interstitial O near the interface of SiO2 with the polar 4H-SiC faces, (0001) and (000-1), 0.3 Å into the 4H-SiC from interface 1, the Si face, (0001), of 4H-SiC against SiO2, bonded to 1 C + 1 Si at charge 0, bonded to 4 Si at charge -2, Fermi level at the VBM of 4H-SiC, against O2 molecules; DFT-HSE06 (remark: one site in one model; not checked against measurements); defect formation energy E_f for q = 0: -0.71 eV
Mo(cyclo[C(CH2)CHCHCHCHCH])(PhMe) adsorbed on Mo(110) precovered with 9.1 O per nm², 1.75 nm² cell; RPBE//rev-vdW-DF2 (remark: the same calculation in rev-vdW-DF2 missed its lab check on clean surfaces); E_form (ref. Mo(s), CH4(g), H2(g)): 17.84 eV
cyclo[C(CH3)(O)CHCCCH] surface species on rhodium (100); optB88-vdW//rev-vdW-DF2 (remark: the same calculation in rev-vdW-DF2 missed its lab check); reaction energy to form it from the gases CH4, H2O and H2: 6.22 eV
TaI adsorbed on Al-terminated Al3Ta(110) precovered with 9.3 C per nm², 1.4 nm² cell; rev-vdW-DF2 (remark: this method missed its lab check on clean surfaces; the surface itself rearranges; the layer rearranges into a lower form than its reference; the layer has a lower arrangement that the search missed; the search may have missed a lower arrangement of the layer; may include a further rebuilding of the surface); E_form (ref. Ta(s), HI(g), H2(g)): -2.43 eV; change in E_ads with respect to the pristine surface (positive = less strongly bound): -2.19 eV